HCOOH(ads) → HCO(ads) + OH(ads) on Mo(110) at an acac precoverage of 2.3 nm⁻², 1.75 nm² cell, acac: acetylacetonate by RPBE//rev-vdW-DF2 (remark: the layer rearranges into a higher form than its reference, and a lower one may exist; the layer rearranges into a lower form than its reference; the layer has a lower arrangement that the search missed) → reverse activation barrier from the separately adsorbed products 2.09 eV
reaction W(cyclo[CCHCHCHCHCH])* → W* + cyclo[CCHCHCHCHCH]* on Si-terminated tetragonal WSi2(112) precovered with 14.5 Si per nm², 1.24 nm² surface supercell by r2SCAN+rVV10//rev-vdW-DF2 (remark: the same calculation in rev-vdW-DF2 missed its lab check on clean surfaces' barriers; an adsorbed state may be short-lived; the surface itself rearranges; the layer rearranges into a lower form than its reference; the search may have missed a lower arrangement of the layer) → reverse activation barrier from the separately adsorbed products 0.99 eV
H loss from Si2H6* to give SiH3SiH2* and H* on the Si-terminated (110) facet of Mo3Si already carrying 5.9 I adatoms per nm², 1.35 nm² surface supercell by r2SCAN+rVV10//rev-vdW-DF2 (remark: the same calculation in rev-vdW-DF2 missed its lab check on clean surfaces' barriers; getting through the layer probably has a higher barrier) → reverse activation barrier from the separately adsorbed products 0.31 eV, energy of the transition state relative to the gas-phase reactant 0.12 eV
reaction Si2H6* → 2 SiH3* on Si-terminated tetragonal MoSi2(112) precovered with 1.8 C6H6 per nm², 1.65 nm² surface supercell by rev-vdW-DF2 (remark: this method missed its lab check on clean surfaces' barriers; an adsorbed state may be short-lived) → reverse activation barrier from the separately adsorbed products 1.77 eV
splitting of surface-bound SiH3CH3 into surface-bound SiH2CH3 and H on the Ni/Si-terminated (111) face of NiSi already carrying 6.9 adsorbed chlorine atoms per square nanometer, 1.16 nm² surface supercell by r2SCAN+rVV10//rev-vdW-DF2 (remark: the same calculation in rev-vdW-DF2 missed its lab check on clean surfaces' barriers; the layer rearranges into a higher form than its reference, and a lower one may exist; the saddle has no imaginary mode on a rigid slab; the surface itself rearranges) → reverse activation barrier from the separately adsorbed products 0.46 eV
the reaction SiCl4* → SiCl3* + Cl* on Si-terminated PtSi(011) (axes b < a < c) precovered with 5.1 Cl per nm², 1.58 nm² cell by r2SCAN+rVV10//rev-vdW-DF2 (remark: the same calculation in rev-vdW-DF2 missed its lab check on clean surfaces' barriers; the surface itself rearranges; the layer rearranges into a higher form than its reference, and a lower one may exist; the barrier may be too high, as the path starts above the reactants' lowest state) → reverse activation barrier from the separately adsorbed products 0.77 eV
the reaction SiH3* → SiH2* + H* on Si-terminated IrSi(011) (axes b < a < c) precovered with 15.3 Si per nm², 1.57 nm² cell by optB88-vdW//rev-vdW-DF2 (remark: the same calculation in rev-vdW-DF2 missed its lab check on clean surfaces' barriers; the surface itself rearranges; the layer is metastable) → reverse activation barrier from the separately adsorbed products 1.66 eV
dissociation step *CH3OH → *CH3 + *OH on O/Ru(10-15) with 8.9 O atoms per nm² already on the surface, 1.35 nm² surface supercell by RPBE//rev-vdW-DF2 (remark: the layer rearranges into a higher form than its reference, and a lower one may exist; the search may have missed a lower arrangement of the layer) → reverse activation barrier from the separately adsorbed products 1.55 eV
Si3H8* + Cl* → SiH3SiH2SiH2* + HCl* on NbSi2(10-12) (Si termination, precovered with 9.1 Cl per nm²), 1.53 nm² surface supercell by r2SCAN+rVV10//rev-vdW-DF2 (remark: the same calculation in rev-vdW-DF2 missed its lab check on clean surfaces' barriers; the surface itself rearranges; the layer rearranges into a lower form than its reference; the layer rearranges into a higher form than its reference, and a lower one may exist; the layer has a lower arrangement that the search missed; the barrier may be too high, as the path starts above the reactants' lowest state; the search may have missed a lower arrangement of the layer; may include a further rebuilding of the surface) → reverse activation barrier from the separately adsorbed products 2.13 eV
HCOOH* dissociation to COOH* + H* on CH2CHCH2/Ir(111) with 2.9 CH2CHCH2 species/nm², 1.03 nm² surface supercell by RPBE//rev-vdW-DF2 → reverse activation barrier from the separately adsorbed products 1.44 eV, energy of the transition state less that on the clean surface, both relative to the gas 0.64 eV
loss of one O atom from adsorbed CO2 to the Rh(111) surface, leaving CO* and O*, at an oxygen precoverage of 9.9 atoms per nm², 1.01 nm² surface supercell by r2SCAN+rVV10//rev-vdW-DF2 (remark: the same calculation in rev-vdW-DF2 missed its lab check on clean surfaces' barriers; the layer rearranges into a higher form than its reference, and a lower one may exist; the search may have missed a lower arrangement of the layer; the slab's lower magnetic state isn't used) → reverse activation barrier from the separately adsorbed products 1.36 eV
the reaction SiH4* + Cl* → SiH3* + HCl* on Si-terminated NiSi2(111) precovered with 9.5 Cl per nm², 1.15 nm² cell by optB88-vdW//rev-vdW-DF2 (remark: the same calculation in rev-vdW-DF2 missed its lab check on clean surfaces' barriers; the surface itself rearranges; the layer rearranges into a higher form than its reference, and a lower one may exist; the barrier may be too high, as the path starts above the reactants' lowest state) → reverse activation barrier from the separately adsorbed products 2.34 eV
Si3H8* dissociation to SiH3SiH2SiH2* + H* on the (100) face of Ni-terminated δ-Ni2Si, axes chosen so that b < a < c, carrying 5.7 Cl per nm², 1.05 nm² surface supercell by RPBE//rev-vdW-DF2 (remark: an adsorbate has partly split) → reverse activation barrier from the separately adsorbed products 0.93 eV
dissociation of adsorbed SiHCl3 into adsorbed SiHCl2 and adsorbed Cl on the Si-terminated (111) surface of CoSi2 precovered with 3.4 ethylcyclopentadienyl (EtCp) per nm², 1.49 nm² surface supercell by RPBE//rev-vdW-DF2 (remark: the layer rearranges into a lower form than its reference; the layer has a lower arrangement that the search missed; the barrier may be too high, as the path starts above the reactants' lowest state; the barrier may be too low, as DFT didn't follow the whole path) → reverse activation barrier from the separately adsorbed products 0.84 eV
elementary step SiH4* → H* + SiH3* on an Si-terminated MnP-type RhSi(011) slab (lattice setting b < a < c) carrying 15.2 preadsorbed Si per nm², 1.58 nm² surface supercell by RPBE//rev-vdW-DF2 → reverse activation barrier from the separately adsorbed products 1.87 eV, energy of the transition state relative to the gas-phase reactant 0.96 eV
reaction Cu(P(CH3)3)(acac)* → Cu(P(CH3)3)* + acac* on Al-terminated θ-CuAl2(001) precovered with 10.9 Al per nm², 1.83 nm² cell, acac: acetylacetonate by optB88-vdW//rev-vdW-DF2 (remark: the same calculation in rev-vdW-DF2 missed its lab check on clean surfaces' barriers; the surface itself rearranges; the layer rearranges into a higher form than its reference, and a lower one may exist; the saddle has no imaginary mode on a rigid slab; an earlier saddle may be higher; the top lies below the separated reactants or products) → reverse activation barrier from the separately adsorbed products 1.41 eV
SiH3Cl* → SiH2Cl* + H* on Si-terminated C54-TiSi2(111) with 5.9 I/nm² preadsorbed, 1.36 nm² surface supercell by RPBE//rev-vdW-DF2 (remark: the surface itself rearranges; the layer has a lower arrangement that the search missed; the saddle has no imaginary mode on a rigid slab; the layer rearranges into a higher form than its reference, and a lower one may exist) → reverse activation barrier from the separately adsorbed products 0.25 eV
reaction Al(CH3)3* → Al(CH3)2* + CH3* on Al-terminated RuAl(100) precovered with 1.9 tmm per nm², 1.07 nm² cell, tmm: trimethylenemethane by rev-vdW-DF2 (remark: this method missed its lab check on clean surfaces' barriers) → reverse activation barrier from the separately adsorbed products 0.77 eV
reaction AlH(CH3)2* → Al(CH3)2* + H* on Al-terminated γ-TiAl(110) precovered with 17.5 F per nm², 1.37 nm² surface supercell by optB88-vdW//rev-vdW-DF2 (remark: the same calculation in rev-vdW-DF2 missed its lab check on clean surfaces' barriers; the surface itself rearranges; the layer has a lower arrangement that the search missed; the barrier may be too high, as the path starts above the reactants' lowest state; the layer rearranges into a higher form than its reference, and a lower one may exist; the search may have missed a lower arrangement of the layer; may include a further rebuilding of the surface) → reverse activation barrier from the separately adsorbed products 1.88 eV
the reaction SiH3CH3* → SiH2CH3* + H* on Co/Si-terminated CoSi(100) precovered with 20.5 Co per nm², 1.17 nm² cell by RPBE//rev-vdW-DF2 (remark: an adsorbed state may be short-lived; only an estimate, as no saddle converged) → reverse activation barrier from the separately adsorbed products 0.88 eV
the reaction SiH4* + Cl* → SiH3* + HCl* on Si-terminated TaSi2(10-12) precovered with 9.2 Cl per nm², 1.53 nm² cell by optB88-vdW//rev-vdW-DF2 (remark: the same calculation in rev-vdW-DF2 missed its lab check on clean surfaces' barriers; the surface itself rearranges; the layer rearranges into a higher form than its reference, and a lower one may exist; the layer has a lower arrangement that the search missed; the barrier may be too high, as the path starts above the reactants' lowest state; may include a further rebuilding of the surface; the layer is metastable; only an estimate, as no saddle converged) → reverse activation barrier from the separately adsorbed products 3.01 eV